First-principles data

With SOGGA, we obtain for a (010) surface slab of BaIr₂Sn₂ (≈12-Å-thick layer with the outermost Sn substituted by Ge, indices in the ordered crystal's lattice basis) a WF of 3.75 eV.
Calculations on the (110) surface of CrIr5 (P4/mmm) (7.6 Å film) with r2SCAN+rVV10 yield a WF of 5.42 eV.
With r2SCAN+rVV10, we obtain for a (110) slab of ScIrCoIn (F4̄3m) (8.9 Å thin film) a WF of 4.31 eV.
Calculations on the (100) surface of BaPd2InAl (P4/nmm) (9.1 Å film) with DFT-LDA yield a WF of 3.55 eV.
Calculations on a (001) slab of MnSbTe (P2₁/c) (5.9 Å thin film) with WC yield a WF of 4.43 eV.
Calculations on a (100) slab of BaScAu (P4/nmm) (9.6 Å thin film) with rev-vdW-DF2 yield a WF of 2.67 eV.
Calculations on the (100) surface of HfFeGe (P4/nmm) (9.6 Å film) with DFT (PBEsol) yield a WF of 4.32 eV.
With MS-B86bl, we obtain for a (101̄0) slab of dimagnesium germanide (Mg₂Ge) (P6̄2m) (12.3 Å thin film) a WF of 3.52 eV.